Computed values

## B8 MgTe, +3% biaxial strain in the (11-20) plane
HSE06 results
calculated electronic band gap: 1.33 eV
measured: unstrained MgTe (phase not stated): band gap = 3.49 eV

## rubidium tin cadmium telluride Rb2SnCd2Te4 [C2/m], on the lattice of Rb2SnZn2Te4
HSEsol results
calculated electronic band gap: 1.42 eV